{"formula": "bare monoclinic HfO2(-111)", "case": "band of the skeletal bend at Si bonded to two C, N and O (mixed with the antisymmetric Hf-O stretch of O bonded to two Hf and Si; the higher in wavenumber of 2 such; one mode per cell) at the reacting site after the step SiMe2(NMe2)2 → SiMe2(NMe2)* + NMe2*, 1.3 nm² cell", "xc": "DFT-PBEsol", "remark": "such values missed their lab check in r2SCAN+rVV10; the product may have lower forms; less sure, as it couples to atoms that were held", "harmonic frequency [cm-1]": 467}
{"formula": "amorphous SiO2 surface model (OH coverage = 4.1 nm⁻²)", "case": "band of the Si-O stretch of OH bonded to Si (mixed with the motion of the slab's own bonds; the lower in wavenumber of 2 such; 4 modes per cell) at the reacting site before the step O-H* + SiMe3(NEt2) → O-SiMe2(NEt2)* + CH4, computational cell 1.5 nm² in area", "xc": "r2SCAN+rVV10", "remark": "such values missed their lab check in r2SCAN+rVV10; one small patch, and a learned potential made the glass", "intensity-weighted harmonic frequency ΣI_iω_i/ΣI_i [cm-1]": 964, "harmonic wavenumber after deuteration (H → D) [cm-1]": 918}
{"formula": "bare Ni(111) surface", "case": "band of the symmetric Mo-O stretch of O bonded to Mo and Ni (one mode per cell) at the reacting site after the step MoO2Cl2 → MoO2Cl* + Cl*, computational cell 0.8 nm² in area", "xc": "r2SCAN+rVV10", "remark": "such values missed their lab check in r2SCAN+rVV10; the product may have lower forms", "harmonic frequency [cm-1]": 839}
{"formula": "amorphous InGaZnO4 surface model (OH coverage = 6.9 nm⁻²)", "case": "band of the bend of OH bonded to two Zn (mixed with the bend of OH bonded to Ga; the higher in wavenumber of 2 such; one mode per cell) at the reacting site before the step O-H* + O-AlMe2* → (O)2AlMe* + CH4 (earlier: AlMe3 monomer binds at O-H and loses Me as CH4), computational cell 1.2 nm² in area", "xc": "r2SCAN+rVV10", "remark": "such values missed their lab check in r2SCAN+rVV10; one small patch, and a learned potential made the glass; noisy force constants", "harmonic frequency [cm-1]": 868, "harmonic wavenumber after deuteration (H → D) [cm-1]": 655}
{"formula": "cubic zinc sulfide", "case": "Va_S-H_i complex, charge +1, C2v symmetry, local vibrational mode: the highest of 3, an asymmetric Zn-H-Zn stretch", "xc": "RPBE at r2SCAN's lattice", "remark": "rough, as the stretch pulls hard on its neighbours", "harmonic frequency calculated in the 64-atom host supercell with one k-point [cm-1]": 1158}
{"formula": "β-Si3N4(0001) (OH: 6.0 nm⁻², NH: 6.0 nm⁻²)", "case": "band of the Si-O stretch of O bonded to Hf and Si (mixed with the Hf-O stretch of O bonded to Hf and Si; one mode per cell) at the reacting site after the step O-H* + HfCl4 → O-HfCl3* + HCl, computational cell 1.5 nm² in area", "xc": "DFT-PBEsol", "remark": "such values missed their lab check in r2SCAN+rVV10; the product may have lower forms", "harmonic frequency [cm-1]": 988}
{"formula": "α-gallium nitride", "case": "B_Ga-Li_Ga complex, charge -1, C1 symmetry, local vibrational mode: the 4th highest of 9, in a phonon gap", "xc": "DFT-r2SCAN", "remark": "its lab check passed, but had no case like this", "harmonic vibrational frequency [cm-1]": 481, "harmonic vibrational frequency with the defect's ¹¹B replaced by ¹⁰B [cm-1]": 483}
{"formula": "zinc blende gallium arsenide", "case": "Mg_Ga-Li_i complex, charge 0, C2v symmetry, local vibrational mode: the highest of 6, shared by the defect's Mg and Li", "xc": "DFT-r2SCAN", "harmonic vibrational frequency [cm-1]": 396, "harmonic frequency calculated in the 64-atom host supercell with one k-point [cm-1]": 396, "vibrational frequency in the harmonic approximation with lithium-6 rather than lithium-7 in the defect centre [cm-1]": 421, "harmonic mode frequency ω (defect Mg as ²⁶Mg instead of ²⁴Mg) [cm-1]": 393}
{"formula": "bare Ru(0001)", "case": "band of the symmetric Ru-Si stretch of SiH bonded to three Ru (one mode per cell) at the reacting site before the step SiH3* → SiH2* + H* (earlier: SiH4 dissociates at its bond to H), 1.0 nm² cell", "xc": "rev-vdW-DF2", "remark": "such values missed their lab check in r2SCAN+rVV10; other bonds also changed, which the equation doesn't show", "harmonic frequency [cm-1]": 391}
{"formula": "clean alpha-Al2O3 (0001)", "case": "band of the Hf-Cl stretch of Cl bonded to Hf (mixed with the motion of the slab's own bonds; 2 modes per cell) at the reacting site after the step HfCl4 → HfCl3* + Cl*, computational cell 1.4 nm² in area", "xc": "r2SCAN+rVV10", "remark": "such values missed their lab check in r2SCAN+rVV10; other bonds also changed, which the equation doesn't show; the product may have lower forms; less sure, as it couples to atoms that were held", "intensity-weighted harmonic frequency ΣI_iω_i/ΣI_i [cm-1]": 387}
{"formula": "HZO", "sg": "Pc", "case": "Si_Hf-O_i complex, polar orthorhombic phase, Hf and Zr in alternate (001) planes, charge +2, at a 4-fold site of O, C1 symmetry, local vibrational mode: the highest of 5, mainly a stretch of O-O", "xc": "DFT-r2SCAN", "remark": "its lab check passed, but had no case like this", "harmonic vibrational frequency [cm-1]": 941, "harmonic vibrational wavenumber after ¹⁶O → ¹⁸O substitution of both defect O atoms [cm-1]": 918, "ω_harm (¹⁶O → ¹⁸O at an O 1.46 Å from the defect O) [cm-1]": 912}
{"formula": "zinc blende gallium phosphide", "case": "Mg_Ga-O_P complex, charge 0, C3v symmetry, local vibrational mode: the 2nd highest of 2, 2-fold degenerate, in a phonon gap", "xc": "DFT-r2SCAN", "remark": "its lab check passed, but had no case like this; the cell may be too small", "harmonic vibrational frequency [cm-1]": 281, "harmonic frequency calculated in the 64-atom host supercell with one k-point [cm-1]": 281, "harmonic wavenumber after ¹⁶O → ¹⁸O isotopic substitution of the defect's oxygen [cm-1]": 271, "harmonic mode frequency ω (defect Mg as ²⁶Mg instead of ²⁴Mg) [cm-1]": 281}
{"formula": "TiN(111), with a full layer of O in the places of the next N, and H on one O in three", "case": "gain peak (mostly the O-H stretch of hydrogen-bonded OH bonded to three Ti; the lower in wavenumber of 2 such) in the infrared difference spectrum (after less before, reacting groups only, field normal to the surface, 20 cm-1 line width) of the step O-H* + MoO2Cl2 → O-MoO2Cl* + HCl, 0.9 nm² cell", "xc": "r2SCAN+rVV10", "remark": "such values missed their lab check in r2SCAN+rVV10; an idealized termination; the product may have lower forms", "harmonic frequency [cm-1]": 3431}
{"formula": "bare Ir(111) surface", "case": "band of the bend of CH bonded to two C and Ru (mixed with the C-C stretch of CH bonded to two C and Ru; the highest in wavenumber of 6 such; 2 modes per cell) at the reacting site after the step RuCp2 → Ru(C5H5)* + C5H5*, computational cell 1.0 nm² in area", "xc": "r2SCAN+rVV10", "remark": "such values missed their lab check in r2SCAN+rVV10; the product may have lower forms", "intensity-weighted harmonic frequency ΣI_iω_i/ΣI_i [cm-1]": 1441, "harmonic wavenumber after deuteration (H → D) [cm-1]": 1321}
{"formula": "Si(001)-(2×1) surface terminated with hydrogen except at the reaction site", "case": "band of the Si-Cl stretch of Cl bonded to Si (one mode per cell) at the reacting site before the step Cl* + H* → HCl(g) (with one atom from each of two neighbouring top atoms that aren't dimerised (SiH-Cl and SiH-H); each site atom also has an outer H), computational cell 2.4 nm² in area", "xc": "r2SCAN+rVV10", "harmonic frequency [cm-1]": 533, "harmonic wavenumber after deuteration (H → D) [cm-1]": 525}
{"formula": "bare Mo(110)", "case": "band of the rock of CH3 bonded to Si (mixed with the rock of CH3 bonded to Mo and Si; the lower in wavenumber of 2 such; one mode per cell) at the reacting site before the step F* + SiMe3* → SiMe3F (earlier: SiMe3F dissociates at its bond to F), 1.1 nm² cell", "xc": "r2SCAN+rVV10", "remark": "such values missed their lab check in r2SCAN+rVV10", "harmonic frequency [cm-1]": 721, "harmonic wavenumber after deuteration (H → D) [cm-1]": 533}